First-principles data

RbCuZrS3 (No. 65) by r2SCAN+rVV10 => E_form -1.50 eV atom⁻¹
FeBO3 (P6322) by r²SCAN => E_form -2.05 eV atom⁻¹